Relaxed structures from a DFT study of Fe on Ga's site at the Ga core of the perfect 60° dislocation in GaAs (F-43m)

They can include metastable forms and reference structures, such as a clean host or a free molecule. Learned potentials proposed many of the starting structures, and made any amorphous part.

The defect in the dipole's cell (As288FeGa287, charge +1, net moment 4 μB), relaxed in r2SCAN:
576
Lattice="18.9511 -19.7375 -0.8986 22.6495 19.7375 0.508 0 0 16.0337" pbc="T T T"
As 24.824 -0.423 -0.213
As 23.019 -3.7 0.015
Ga 18.336 -2.878 -0.002
Ga 25.33 -2.865 0.021
Ga 23.186 -6.168 0.142
As 16.098 -3.753 0.084
As 20.644 -16.86 0.208
Ga 23.024 -16.025 0.205
As 23.189 -13.558 0.235
As 25.608 -10.274 0.232
Ga 20.931 -9.45 0.222
As 20.877 -6.987 0.163
As 27.959 -6.919 0.21
Ga 16.267 -6.194 0.221
As 30.336 -3.434 0.195
Ga 16.12 -16.034 0.263
As 16.275 -13.58 0.324
Ga 25.554 -12.765 0.252
Ga 18.58 -12.739 0.263
As 18.625 -10.282 0.265
Ga 27.954 -9.44 0.273
Ga 30.3 -5.992 0.276
Ga 14.066 -9.483 0.382
As 14.01 -7.06 0.388
Ga 11.644 -3.019 0.413
As 11.137 -0.645 0.382
As 11.78 -10.294 0.509
Ga 32.873 -2.74 0.495
Ga 9.474 -6.37 0.619
As 7.161 -7.052 0.723
As 9.47 -3.988 0.744
As 40.426 -0.437 0.662
As 33.492 -0.316 0.729
Ga 35.906 0.445 0.69
As 36.455 2.868 0.832
Ga 5.169 -2.856 0.875
Ga 1.196 0.441 1.046
Ga 32.108 3.962 0.971
Ga 34.436 7.037 0.953
As 5.707 -0.44 1.072
Ga 8.133 0.331 1.066
As 8.822 2.744 1.138
As 29.851 3.075 1.126
As 32.115 6.35 1.053
Ga 27.564 7.068 1.23
Ga 29.813 10.278 1.16
Ga 11.358 3.451 1.268
As 11.315 6.002 1.253
Ga 13.651 6.923 1.33
As 13.657 9.445 1.279
As 27.522 9.49 1.255
Ga 25.33 13.588 1.339
Ga 25.438 3.744 1.434
As 18.405 6.152 1.413
As 25.311 6.189 1.362
Ga 20.71 6.983 1.409
As 20.668 9.444 1.379
Ga 16.001 10.271 1.352
Ga 22.972 10.282 1.353
As 23.026 12.738 1.38
As 16.063 12.759 1.356
Ga 18.423 13.556 1.398
As 25.503 16.04 1.419
As 14.446 -0.541 1.548
As 16.255 2.835 1.468
As 23.205 2.857 1.52
Ga 18.557 3.687 1.499
As 18.62 16.021 1.458
Ga 20.994 16.863 1.465
Ga 16.676 0.387 1.673
Ga 23.619 0.419 1.748
As 21.361 -0.44 1.759
As 28.275 -0.356 1.798
As 19.518 -3.715 2.024
Ga 21.796 -2.881 1.99
As 26.606 -3.654 2.07
Ga 14.931 -2.927 2.07
Ga 28.954 -2.774 2.132
Ga 30.27 0.9 2.121
Ga 19.534 -16.022 2.219
Ga 22.04 -12.733 2.239
As 22.094 -10.267 2.229
Ga 24.425 -9.452 2.225
As 17.42 -7.012 2.226
As 24.39 -6.975 2.163
Ga 19.7 -6.17 2.158
Ga 26.718 -6.137 2.19
As 17.196 -16.883 2.254
As 19.709 -13.563 2.26
Ga 15.179 -12.728 2.34
As 29.118 -10.318 2.296
Ga 17.484 -9.458 2.274
As 31.476 -6.887 2.311
As 15.198 -10.294 2.372
Ga 12.87 -6.265 2.409
As 12.748 -3.853 2.397
Ga 10.638 -9.522 2.536
Ga 33.853 -6.123 2.455
As 34.014 -3.638 2.504
As 10.613 -7.124 2.596
Ga 36.45 -2.864 2.568
As 36.967 -0.432 2.682
Ga 39.35 0.42 2.673
Ga 6.074 -6.208 2.751
Ga 8.46 -3.094 2.79
Ga 32.588 0.727 2.786
Ga 35.448 3.795 2.846
As 6.159 -3.777 2.854
As 35.534 6.214 2.938
As 2.269 -0.415 3.044
As 33.149 3.092 2.958
As 9.047 -0.727 3.093
Ga 4.648 0.437 3.074
As 5.204 2.864 3.106
Ga 7.653 3.621 3.137
Ga 30.993 7.113 3.085
As 30.963 9.514 3.143
Ga 28.751 3.898 3.174
As 7.76 6.112 3.162
As 28.716 6.305 3.22
Ga 10.139 6.89 3.236
As 12.669 2.706 3.312
Ga 12.487 10.318 3.262
Ga 26.392 10.302 3.277
As 26.426 12.739 3.326
Ga 13.147 0.237 3.431
As 26.59 2.908 3.442
Ga 14.989 3.637 3.428
As 14.878 6.123 3.359
As 21.88 6.161 3.42
Ga 17.205 6.966 3.403
Ga 24.158 7.009 3.369
As 17.179 9.444 3.365
As 24.11 9.458 3.35
Ga 19.507 10.264 3.383
As 19.571 12.729 3.399
Ga 21.899 13.565 3.394
Ga 24.432 16.889 3.438
As 19.765 2.857 3.531
Ga 22.038 3.706 3.509
As 22.096 16.023 3.459
As 17.898 -0.445 3.725
Ga 20.159 0.411 3.723
Ga 27.038 0.492 3.746
As 24.818 -0.436 3.794
As 23.014 -3.709 4.024
Ga 18.336 -2.879 4.007
Ga 25.321 -2.873 4.03
As 16.098 -3.752 4.093
As 20.643 -16.86 4.215
Ga 23.024 -16.025 4.213
As 23.189 -13.558 4.243
As 25.607 -10.274 4.24
Ga 20.928 -9.453 4.23
As 20.874 -6.991 4.171
As 27.958 -6.921 4.218
Ga 16.268 -6.193 4.23
Ga 23.181 -6.173 4.151
As 30.337 -3.438 4.206
Ga 16.113 -16.034 4.266
As 16.272 -13.581 4.331
Ga 25.554 -12.766 4.26
Ga 18.578 -12.74 4.271
As 18.623 -10.285 4.273
Ga 27.954 -9.441 4.282
Ga 30.3 -5.995 4.285
Ga 14.069 -9.48 4.392
As 14.012 -7.058 4.396
Ga 11.644 -3.018 4.421
As 11.137 -0.644 4.391
As 11.785 -10.288 4.518
Ga 32.877 -2.744 4.503
Ga 9.474 -6.369 4.627
As 7.162 -7.05 4.731
As 40.424 -0.436 4.669
As 33.509 -0.322 4.748
Ga 35.916 0.443 4.7
As 9.47 -3.987 4.753
As 36.447 2.869 4.833
Ga 5.17 -2.856 4.883
Ga 32.134 3.971 5.006
Ga 34.443 7.044 4.966
As 5.707 -0.44 5.08
Ga 8.133 0.332 5.075
Ga 1.196 0.441 5.053
As 8.822 2.744 5.147
As 32.129 6.358 5.066
As 29.902 3.101 5.152
Ga 27.561 7.072 5.247
Ga 29.814 10.28 5.169
Ga 11.358 3.452 5.277
As 11.315 6.002 5.262
Ga 13.651 6.923 5.339
As 13.657 9.445 5.287
As 27.523 9.492 5.264
Ga 25.331 13.588 5.347
Ga 25.441 3.744 5.44
As 18.405 6.153 5.423
As 25.312 6.188 5.368
Ga 20.709 6.984 5.419
As 20.668 9.445 5.388
Ga 16.001 10.271 5.36
Ga 22.971 10.283 5.362
As 23.027 12.739 5.389
As 16.063 12.759 5.364
Ga 18.423 13.556 5.406
As 25.503 16.04 5.427
As 16.254 2.835 5.477
As 23.209 2.859 5.528
Ga 18.555 3.688 5.51
As 18.62 16.021 5.466
Ga 20.995 16.864 5.473
As 14.445 -0.541 5.556
Ga 16.675 0.387 5.682
As 21.363 -0.441 5.768
As 28.271 -0.361 5.8
Ga 23.619 0.42 5.756
As 19.519 -3.716 6.033
Ga 21.795 -2.882 5.998
As 26.604 -3.658 6.078
Ga 14.932 -2.926 6.079
Ga 28.949 -2.774 6.139
Ga 30.27 0.895 6.081
Ga 19.532 -16.022 6.225
Ga 22.039 -12.734 6.248
As 22.093 -10.268 6.237
Ga 24.424 -9.454 6.234
As 17.421 -7.012 6.235
As 24.389 -6.977 6.171
Ga 19.7 -6.171 6.167
Ga 26.716 -6.139 6.198
As 17.194 -16.883 6.259
As 19.708 -13.564 6.268
As 29.118 -10.319 6.305
Ga 17.485 -9.459 6.283
As 31.476 -6.888 6.321
Ga 15.182 -12.728 6.35
As 15.2 -10.294 6.381
Ga 12.871 -6.264 6.418
As 12.749 -3.851 6.405
Ga 10.64 -9.52 6.545
Ga 33.853 -6.124 6.464
As 34.014 -3.639 6.514
As 10.614 -7.122 6.604
Ga 36.45 -2.864 6.576
As 36.972 -0.432 6.693
Ga 39.352 0.42 6.683
Ga 6.074 -6.207 6.76
Ga 8.461 -3.093 6.799
Ga 32.574 0.727 6.791
As 6.159 -3.776 6.863
Ga 35.463 3.791 6.863
As 35.54 6.212 6.948
As 33.172 3.084 6.976
As 9.047 -0.726 7.101
As 2.269 -0.416 7.053
Ga 4.647 0.436 7.082
As 5.203 2.864 7.114
Ga 7.652 3.621 7.145
Ga 30.997 7.117 7.094
Ga 28.759 3.904 7.171
As 7.759 6.112 7.171
As 28.719 6.31 7.233
Ga 10.139 6.89 7.245
As 30.965 9.517 7.151
As 12.67 2.707 7.321
Ga 12.487 10.318 7.271
Ga 26.393 10.306 7.284
As 26.426 12.741 7.334
Ga 13.148 0.238 7.439
As 26.599 2.912 7.446
Ga 14.991 3.638 7.439
As 14.879 6.123 7.368
As 21.883 6.161 7.428
Ga 17.206 6.967 7.413
Ga 24.16 7.009 7.376
As 17.179 9.444 7.374
As 24.112 9.457 7.358
Ga 19.507 10.264 7.392
As 19.571 12.73 7.408
Ga 21.899 13.565 7.403
Ga 24.432 16.888 7.447
As 19.768 2.857 7.54
Ga 22.041 3.705 7.516
As 22.096 16.023 7.468
As 17.899 -0.444 7.733
Ga 20.16 0.411 7.73
As 24.825 -0.433 7.801
Ga 27.046 0.496 7.754
As 23.016 -3.708 8.032
Ga 18.337 -2.878 8.015
Ga 25.322 -2.871 8.038
As 16.099 -3.752 8.101
As 20.641 -16.86 8.223
Ga 23.023 -16.025 8.221
As 25.607 -10.275 8.249
Ga 20.929 -9.452 8.239
As 20.875 -6.991 8.18
As 27.958 -6.921 8.227
Ga 16.269 -6.192 8.238
Ga 23.182 -6.172 8.16
As 30.336 -3.436 8.213
Ga 16.124 -16.035 8.278
As 16.276 -13.581 8.341
As 23.188 -13.558 8.252
Ga 25.553 -12.766 8.269
Ga 18.58 -12.74 8.28
As 18.624 -10.284 8.282
Ga 27.953 -9.441 8.29
Ga 30.299 -5.993 8.294
Ga 14.071 -9.479 8.4
As 14.013 -7.057 8.404
Ga 11.645 -3.016 8.429
As 11.137 -0.643 8.4
As 11.786 -10.288 8.526
Ga 32.876 -2.742 8.511
Ga 9.475 -6.367 8.635
As 7.162 -7.048 8.74
As 40.426 -0.436 8.679
Ga 35.913 0.442 8.708
As 9.471 -3.986 8.761
As 33.504 -0.321 8.752
As 36.463 2.866 8.846
Ga 5.17 -2.856 8.892
Ga 32.142 3.971 9.011
Ga 34.446 7.045 8.973
As 5.707 -0.44 9.089
Ga 8.132 0.332 9.083
Ga 1.196 0.441 9.062
As 29.91 3.104 9.148
As 32.133 6.358 9.073
As 8.821 2.744 9.156
Ga 29.815 10.283 9.177
Ga 11.357 3.452 9.285
As 11.315 6.002 9.27
Ga 13.65 6.923 9.348
Ga 27.563 7.079 9.255
As 13.656 9.445 9.296
As 27.523 9.497 9.272
Ga 25.45 3.746 9.445
As 18.407 6.153 9.432
As 25.315 6.189 9.376
Ga 20.712 6.983 9.427
As 20.669 9.444 9.397
Ga 16.001 10.271 9.369
Ga 22.972 10.283 9.37
As 23.027 12.739 9.398
As 16.063 12.759 9.373
Ga 18.423 13.557 9.415
Ga 25.331 13.587 9.356
As 25.503 16.04 9.436
As 16.259 2.836 9.488
As 23.216 2.86 9.536
Ga 18.563 3.688 9.521
As 18.62 16.021 9.475
Ga 20.995 16.864 9.481
As 14.447 -0.54 9.565
Ga 16.677 0.388 9.69
As 21.365 -0.439 9.775
As 28.276 -0.353 9.812
Ga 23.623 0.42 9.762
As 19.52 -3.714 10.041
Ga 21.797 -2.881 10.006
As 26.606 -3.655 10.086
Ga 14.933 -2.925 10.087
Ga 28.951 -2.769 10.146
Ga 30.27 0.909 10.112
Ga 19.535 -16.022 10.236
As 22.094 -10.267 10.246
Ga 24.424 -9.453 10.243
As 17.422 -7.011 10.243
As 24.39 -6.976 10.18
Ga 19.701 -6.17 10.175
Ga 26.717 -6.136 10.206
As 17.198 -16.883 10.272
As 19.71 -13.564 10.278
Ga 22.04 -12.733 10.257
As 29.118 -10.318 10.314
Ga 17.486 -9.458 10.291
As 31.475 -6.886 10.329
Ga 15.184 -12.727 10.359
As 15.201 -10.293 10.389
Ga 12.873 -6.263 10.425
As 12.749 -3.851 10.413
Ga 33.853 -6.123 10.473
As 34.014 -3.638 10.523
Ga 10.641 -9.518 10.552
As 10.615 -7.121 10.612
Ga 36.45 -2.863 10.585
As 36.969 -0.432 10.702
Ga 39.351 0.421 10.692
Ga 6.074 -6.206 10.768
Ga 8.461 -3.093 10.807
Ga 32.578 0.725 10.8
As 6.159 -3.776 10.871
Ga 35.474 3.793 10.87
As 33.185 3.081 10.976
As 35.542 6.213 10.956
As 9.047 -0.726 11.11
As 2.269 -0.415 11.062
Ga 4.647 0.437 11.091
As 5.202 2.864 11.122
Ga 30.999 7.118 11.099
Ga 7.652 3.621 11.154
Ga 28.769 3.91 11.157
As 7.759 6.113 11.18
As 28.719 6.315 11.241
As 30.966 9.518 11.159
As 12.669 2.706 11.329
Ga 10.138 6.89 11.253
Ga 12.486 10.319 11.279
Ga 26.394 10.304 11.293
As 26.426 12.74 11.344
Ga 13.148 0.237 11.448
Ga 14.989 3.637 11.446
As 14.878 6.123 11.376
As 21.886 6.16 11.438
Ga 17.206 6.966 11.42
Ga 24.164 7.01 11.383
As 17.179 9.444 11.382
As 24.112 9.458 11.367
Ga 19.507 10.264 11.4
As 19.57 12.73 11.416
Ga 21.899 13.565 11.411
As 26.611 2.916 11.455
Ga 22.06 3.706 11.531
As 22.096 16.023 11.477
Ga 24.431 16.889 11.455
As 19.781 2.859 11.553
As 17.901 -0.442 11.742
Ga 20.164 0.412 11.739
As 24.825 -0.43 11.809
Ga 27.046 0.498 11.764
As 23.018 -3.706 12.04
Ga 18.338 -2.877 12.023
Ga 25.324 -2.868 12.045
As 16.099 -3.751 12.11
As 20.643 -16.86 12.233
Ga 23.024 -16.025 12.23
Ga 20.93 -9.451 12.247
As 20.876 -6.989 12.188
As 27.959 -6.918 12.235
Ga 16.27 -6.192 12.247
Ga 23.183 -6.17 12.168
As 30.338 -3.432 12.221
Ga 16.123 -16.035 12.289
As 16.276 -13.581 12.35
As 23.189 -13.558 12.261
Ga 25.554 -12.765 12.278
Ga 18.581 -12.74 12.289
As 18.625 -10.284 12.291
As 25.607 -10.273 12.257
Ga 27.954 -9.439 12.299
Ga 30.3 -5.99 12.302
Ga 14.071 -9.479 12.408
As 14.012 -7.057 12.413
Ga 11.645 -3.017 12.438
As 11.137 -0.643 12.408
As 11.785 -10.289 12.533
Ga 32.876 -2.739 12.52
Ga 9.476 -6.368 12.643
As 7.162 -7.047 12.748
As 40.424 -0.436 12.688
Ga 35.911 0.442 12.718
As 9.471 -3.986 12.77
As 33.503 -0.319 12.763
Ga 5.169 -2.856 12.9
As 36.46 2.866 12.858
Ga 32.157 3.964 13.004
Ga 34.444 7.044 12.98
As 5.707 -0.44 13.097
Ga 8.132 0.332 13.092
Ga 1.196 0.441 13.071
As 32.128 6.354 13.081
As 8.821 2.744 13.164
As 29.901 3.142 13.162
Ga 29.816 10.284 13.184
Ga 11.357 3.451 13.293
As 11.315 6.002 13.278
Ga 27.574 7.074 13.273
As 13.656 9.445 13.304
As 27.526 9.495 13.283
As 18.406 6.152 13.438
As 25.32 6.196 13.386
Ga 13.65 6.923 13.356
Ga 20.711 6.983 13.435
As 20.668 9.444 13.405
Ga 16.001 10.271 13.377
Ga 22.972 10.282 13.378
As 23.026 12.738 13.406
As 16.063 12.76 13.382
Ga 18.422 13.557 13.423
Ga 25.33 13.588 13.364
As 25.503 16.04 13.444
As 16.255 2.834 13.493
Ga 18.558 3.687 13.525
Ga 25.495 3.757 13.468
As 18.62 16.021 13.484
Ga 20.994 16.864 13.49
As 14.446 -0.542 13.573
As 23.247 2.866 13.555
Ga 16.676 0.387 13.698
As 21.369 -0.434 13.784
As 28.273 -0.343 13.823
Ga 23.628 0.424 13.772
As 19.521 -3.711 14.05
Ga 21.799 -2.876 14.013
As 26.609 -3.649 14.094
Ga 14.931 -2.927 14.095
Ga 30.25 0.953 14.116
Ga 19.535 -16.022 14.245
As 24.392 -6.973 14.188
Ga 19.702 -6.168 14.184
Ga 26.72 -6.133 14.215
Ga 28.955 -2.759 14.153
As 17.198 -16.883 14.282
As 19.71 -13.563 14.286
Ga 22.041 -12.733 14.265
As 22.095 -10.266 14.254
As 29.118 -10.318 14.322
Ga 17.486 -9.457 14.299
Ga 24.426 -9.451 14.251
As 17.422 -7.01 14.252
As 31.476 -6.886 14.337
Ga 15.182 -12.727 14.367
As 15.2 -10.293 14.398
Ga 12.87 -6.267 14.434
As 12.747 -3.854 14.422
Ga 33.853 -6.123 14.481
As 34.013 -3.637 14.532
Ga 10.638 -9.526 14.56
As 10.611 -7.127 14.621
Ga 36.449 -2.863 14.594
As 36.968 -0.432 14.712
Ga 39.35 0.421 14.701
Ga 6.074 -6.207 14.777
Ga 8.46 -3.094 14.816
Ga 32.559 0.732 14.799
As 6.158 -3.776 14.88
Ga 35.464 3.794 14.879
As 33.172 3.083 14.989
As 35.538 6.213 14.964
As 9.047 -0.727 15.118
As 2.269 -0.415 15.07
Ga 4.647 0.437 15.099
As 5.203 2.864 15.131
Ga 30.979 7.106 15.104
Ga 7.652 3.621 15.162
Fe 28.822 3.868 15.175
As 7.76 6.113 15.188
As 30.958 9.51 15.166
As 12.669 2.706 15.337
As 28.708 6.25 15.254
Ga 10.139 6.89 15.261
Ga 12.487 10.319 15.287
Ga 26.394 10.304 15.302
As 14.878 6.123 15.384
As 21.882 6.16 15.444
Ga 17.205 6.966 15.428
Ga 24.161 7.008 15.393
As 17.179 9.444 15.39
As 24.112 9.457 15.375
Ga 19.507 10.264 15.408
As 19.57 12.729 15.424
As 26.425 12.74 15.352
Ga 21.899 13.565 15.419
Ga 13.147 0.236 15.456
As 26.654 2.94 15.502
Ga 14.989 3.637 15.453
Ga 22.047 3.705 15.529
As 22.096 16.023 15.484
Ga 24.431 16.889 15.463
As 19.771 2.857 15.554
As 17.899 -0.444 15.75
Ga 20.16 0.411 15.746
Ga 27.051 0.504 15.776
